Simulation summary

| compound | space group | functional | result |
|---|---|---|---|
| CaIrPtGa₂ | P4/nmm | r²SCAN | width of hyperbolic range 0.00 eV; mean interband ε2 from 800 to 2500 nm 50 |
| KNbS₄ | C2/c | r2SCAN+rVV10 | electron density of states mass 0.81 m_e; effective density of conduction states at 300 K 1.8e+19 per cm³; distance to the next conduction band 0.97 eV; hole mass 2.2 m_e; hole density of states mass 4.1 m_e; effective density of valence states at 300 K 2.1e+20 per cm³ |
| Ti₅Co₄Cu | P4/mmm | r²SCAN | nearest neighbours (Ti–Co) 2.59 Å; nearest neighbours (Ti–Cu) 2.64 Å |
| Li₂Ag₂MgF₆ | C2/m | r²SCAN | mean Bader basin volume (Li) 2.9 Å³; mean Bader basin volume (Ag) 18.4 Å³; mean Bader basin volume (Mg) 4.4 Å³; mean Bader basin volume (F) 13.6 Å³ |
| Ag₄HgSi₂S₇ | Cc | r2SCAN shifted to the HSE06 gap | refractive index at long wavelengths 2.47; electronic permittivity 6.12; refractive index at 589 nm 2.67; birefringence at long wavelengths 0.101; birefringence at 589 nm 0.143; onset of direct absorption at 1 per μm 2.46 eV |
| Cr₃(PO₄)₂ (chromium(II) phosphate) | P2₁/c | r2SCAN+U | magnetic moment 0.00 μB/atom |
| Hf₃IrAl₃Ge₂ | P6̄2m | r²SCAN | magnetisation 0.054 T; spin polarisation at Fermi level 6 % |
| AgAu₆ | P4/mmm | r²SCAN | colour CIELAB (L*) 84; colour CIELAB (a*) 5; colour CIELAB (b*) 14; colour CIELAB (C*) 15 |
| Sr₂MnPd₄As₃ | P4̄m2 | r²SCAN | resistivity times mean free path along worst axis 35.6 ×10⁻¹⁶ Ω m² |
| Cu₅Mn₂O₂(PO₄)₄ | C2 | r2SCAN+U | gap slope with pressure -45.7 meV/GPa; calculated gap slope with log volume 4.11 eV; calculated least direct gap slope with log volume 3.23 eV; log moment slope with log volume 0.13; hydrostatic bulk modulus 89.9 GPa |
| Ta₂Nb₅Ir | I4/mmm | r²SCAN | calculated band gap with spin-orbit coupling 0.00 eV |
| Ba₂WO₅ | Pnma | r²SCAN | gap slope with pressure 5.8 meV/GPa; calculated gap slope with log volume -0.52 eV; calculated least direct gap slope with log volume -0.85 eV; hydrostatic bulk modulus 89.1 GPa |
| Y3Ag2Sn4 | C2/m | r²SCAN | interband ε2 (0.5 eV) 34; interband ε2 (0.75 eV) 30; interband ε2 (1 eV) 21; interband ε2 (1.25 eV) 20; interband ε2 (1.5 eV) 22; interband ε2 (2 eV) 21 |
| Tl₂Ga₂Te₃ | C2/m | r2SCAN+rVV10 | field gradient Vzz (Ga) -7.00 ×10²¹ V/m²; field gradient's asymmetry (Ga) 0.08; quadrupole coupling size (Ga) 28.9 MHz; highest NQR line (Ga) 14.5 MHz |
| Y₂Co₂B₂CN | P4mm | r²SCAN | states at the Fermi level per eV per atom of its element (Y 4d) 0.18; states at the Fermi level per eV per atom of its element (Co 3d) 1.10; states at the Fermi level per eV per atom of its element (B 2p) 0.14; states at the Fermi level per eV per atom of its element (C 2p) 0.29; states at the Fermi level per eV per atom of its element (N 2p) 0.075 |
| Ba₂ZnSi₂S₇ | C2/c | r2SCAN+rVV10 shifted to the HSE06 gap | refractive index at long wavelengths 2.15; electronic permittivity 4.64; refractive index at 589 nm 2.23; birefringence at long wavelengths 0.030; birefringence at 589 nm 0.030; Abbe number 23 |